DFT results

formula; symmetry; method; result
lanthanum manganite; P4/mbm; r2SCAN+U; "μ0M 0.78 T; spin polarization of the density of states at the Fermi level 100 %"
Pd6WV; P-6m2; r2SCAN; "μ0M 0.14 T; spin polarization of the density of states at the Fermi level 11 %"
Fe6Zn2B; Fm-3m; r2SCAN; "μ0M 1.62 T; spin polarization of the density of states at the Fermi level 17 %"
PuNpK2Br8; P-1; r2SCAN+U; μ0M 0.22 T
NpSnBr5; P21/m; r2SCAN+rVV10; μ0M 0.21 T
Ru2PuYb; R-3m; r2SCAN; "μ0M 0.48 T; spin polarization of the density of states at the Fermi level 68 %"
Rb2PuSi3O9; P63/m; r2SCAN; μ0M 0.20 T
Al3La8Ge9; C2/m; r2SCAN; "μ0M 0.031 T; spin polarization of the density of states at the Fermi level -6 %"
Sn5NaBr12; C2/m; r2SCAN+rVV10; "μ0M 0.019 T; spin polarization of the density of states at the Fermi level -73 %"
Fe4YbGe2; P42/mnm; r2SCAN; "μ0M 1.12 T; spin polarization of the density of states at the Fermi level -40 %"
TlPuGeS4; P-1; r2SCAN+rVV10; μ0M 0.33 T
MgFe4Al8; I4/mmm; r2SCAN; "μ0M 0.47 T; spin polarization of the density of states at the Fermi level -29 %"
TiEuSiO5; C2/c; r2SCAN; μ0M 0.85 T
VSiTe3; P-1; r2SCAN+rVV10; "μ0M 0.17 T; spin polarization of the density of states at the Fermi level 80 %"
SnFe2; Pnma; r2SCAN; "μ0M 1.36 T; spin polarization of the density of states at the Fermi level -56 %"
PuLiOTe; P4/nmm; r2SCAN; μ0M 0.71 T
InRhCa2Ba; P4/mmm; r2SCAN; "μ0M 0.070 T; spin polarization of the density of states at the Fermi level 4 %"
UScMg2O6; R3; r2SCAN+U; μ0M 0.098 T
Pd3Rh; Pm-3m; r2SCAN; "μ0M 0.49 T; spin polarization of the density of states at the Fermi level -51 %"
BaMo2O3(PO4)(P2O7); Cc; r2SCAN+U; μ0M 0.043 T
Sc2La3Ge3; P63/mcm; r2SCAN; "μ0M 0.15 T; spin polarization of the density of states at the Fermi level 51 %"
Ni15Fe4Mo; P4/mmm; r2SCAN; "μ0M 1.16 T; spin polarization of the density of states at the Fermi level -41 %"
K5PuF9; Cmc21; r2SCAN+U; μ0M 0.18 T
Ga2Pd5Fe; Pbam; r2SCAN; "μ0M 0.39 T; spin polarization of the density of states at the Fermi level -54 %"
K2BaNpS4; P2/m; r2SCAN+rVV10; μ0M 0.15 T
Mn21Ta2C6; Fmm2; r2SCAN; "μ0M 1.05 T; spin polarization of the density of states at the Fermi level 8 %"
Sr4LaMg5; P4/mmm; r2SCAN; "μ0M 0.010 T; spin polarization of the density of states at the Fermi level 2 %"
AlNi2Ac3O9; P-3m1; r2SCAN+U; "μ0M 0.13 T; spin polarization of the density of states at the Fermi level 100 %"
Sc12MgIn3; P4/mmm; r2SCAN; "μ0M 0.23 T; spin polarization of the density of states at the Fermi level 63 %"
Mn2VSi; Fm-3m; r2SCAN; "μ0M 0.26 T; spin polarization of the density of states at the Fermi level -100 %"
Pu2Na3Cl8; C2/m; r2SCAN+rVV10; μ0M 0.36 T
CrPb2Tl3Se6; C2/m; r2SCAN+rVV10; "μ0M 0.070 T; spin polarization of the density of states at the Fermi level 31 %"